Computed values

formula; symmetry; functional; result
neodymium magnesium germanide (Nd4Mg7Ge6); C2/m; r²SCAN; "C44 50.6 GPa; C55 42.2 GPa; C66 54.1 GPa; C15 11.6 GPa; C25 -7.4 GPa; C35 -1.6 GPa"
C7H7ClCuN; P21/c; r²SCAN+rVV10; "electron m* at 5° relative to the a–b plane normal 6.9 mₑ; electron effective mass along the b axis 11 mₑ; effective electron mass at 5° to the a direction 14 mₑ"
Sr2HfTe4; Pbam; r²SCAN+rVV10; theoretical lowest direct energy gap with spin–orbit effects 0.49 eV
La3Mn4Si4; I-43m; r²SCAN; density of electronic states at ε_F 0.47 per eV per atom